NaNO3 (R3m) by DFT (r2SCAN) → enthalpy of formation -0.98 eV atom⁻¹; vs observed: NaNO3 (R-3c): formation enthalpy = -467.9 kJ/mol (298 K)
Li₄Rh₂HgSi (R3m, no. 160) by optB88-vdW → enthalpy of formation -0.49 eV atom⁻¹
TaMoCo₃Ni₃ (Pm, no. 6) by DFT-PBEsol (remark: doubtful: it includes the strain energy of another functional's geometry) → enthalpy of formation -0.20 eV atom⁻¹
TaNbV₂O₁₀ (Pm, no. 6) by DFT-PBE (remark: doubtful: it includes the strain energy of another functional's geometry) → enthalpy of formation -2.39 eV atom⁻¹
ZrTiSiGe (Pmm2, no. 25) by DFT (r2SCAN) (remark: doubtful: it includes the strain energy of another functional's geometry) → enthalpy of formation -0.55 eV atom⁻¹
Au2ClBr (I41md) by DFT-PBE → enthalpy of formation -0.21 eV atom⁻¹
ordered Mg₀.₂₅Zn₀.₇₅Se (Pmm2, no. 25) by LAK → enthalpy of formation -1.03 eV atom⁻¹
FeRuP (Amm2, no. 38) by MACE-MPA-0 (machine-learned potential) → enthalpy of formation -0.42 eV atom⁻¹
GaCu₃ (Pm-3m, no. 221) by MACE-MPA-0 (machine-learned potential) → enthalpy of formation -0.10 eV atom⁻¹
Zn₂GaAl₃O₈ (Cm, no. 8) by MACE-MPA-0+D3(BJ) (machine-learned potential) → enthalpy of formation -2.46 eV atom⁻¹
ordered Sn₀.₂₅Si₀.₇₅O₂ (C2, no. 5) by DFT (LDA) (remark: doubtful: it includes the strain energy of another functional's geometry) → enthalpy of formation -2.71 eV atom⁻¹
BiSbS₃ (R3m, no. 160) by DFT (LDA) → enthalpy of formation -0.45 eV atom⁻¹
ScAlGaN₃ (Cm, no. 8) by SevenNet-l3i5 (machine-learned potential) → enthalpy of formation -1.14 eV atom⁻¹
TaTi₂NbO₈ (Pmmm, no. 47) by DFT-PBEsol (remark: doubtful) → enthalpy of formation -2.93 eV atom⁻¹
LiAgB₂C₂ (P-3m1, no. 164) by vdW-DF-cx (remark: doubtful: it includes the strain energy of another functional's geometry) → enthalpy of formation -0.02 eV atom⁻¹
CuGaS2 (P3m1) by MACE-MPA-0 (machine-learned potential) → enthalpy of formation -0.51 eV atom⁻¹
NbPtSe₂Te₂ (P2/m, no. 10) by optB88-vdW → enthalpy of formation -0.36 eV atom⁻¹
ordered Ge₀.₂₅Sn₀.₇₅C (R3m, no. 160) by PET-MAD-S 1.6 (machine-learned potential) → enthalpy of formation 1.03 eV atom⁻¹
Pb₃C₂Ge (P3m1, no. 156) by AM05 (remark: doubtful: it includes the strain energy of another functional's geometry) → enthalpy of formation 1.23 eV atom⁻¹
TiIrO4 (Cmmm) by DFT-PBEsol → enthalpy of formation -1.95 eV atom⁻¹
Pb2Zn3S4Se (R3m) by PET-OMAD-S (machine-learned potential) → enthalpy of formation -0.54 eV atom⁻¹
AlAsO₄ (P-42₁m, no. 113) by DFT-PBE (remark: doubtful: it includes the strain energy of another functional's geometry) → enthalpy of formation -1.67 eV atom⁻¹; vs observed: AlAsO4 (P3121): formation enthalpy = -1431.1 kJ/mol (298.15 K)
IrNi₃GeSi₃ (Pm, no. 6) by DFT-PBE (remark: doubtful: it includes the strain energy of another functional's geometry) → enthalpy of formation -0.46 eV atom⁻¹
Mg₄S₂SeTe (P3m1, no. 156) by MACE-MPA-0 (machine-learned potential) → enthalpy of formation -1.21 eV atom⁻¹
ReSeTe (P-3m1, no. 164) by PBE+D3(BJ) → enthalpy of formation 0.07 eV atom⁻¹
ZrPtS₂Se₂ (C2/m, no. 12) by PBE+D3(BJ) → enthalpy of formation -0.89 eV atom⁻¹
NbWSe₂Te₂ (P3m1, no. 156) by PET-OMat-S (machine-learned potential) (remark: doubtful: it includes the strain energy of another functional's geometry) → enthalpy of formation -0.43 eV atom⁻¹
PtCo2Si6 (P-3m1) by rev-vdW-DF2 → enthalpy of formation -0.44 eV atom⁻¹
In₂MnSnTe₄ (I-42m, no. 121) by DFT-PBEsol → enthalpy of formation -0.11 eV atom⁻¹
Sm₇V₆Al₇ (P-3m1, no. 164) by DFT-PBE → enthalpy of formation -0.09 eV atom⁻¹
Mg₃S₂Se (P3m1, no. 156) by rSCAN → enthalpy of formation -1.59 eV atom⁻¹
SnGeSe4 (P-3m1) by PBE+D3(BJ) → enthalpy of formation -0.25 eV atom⁻¹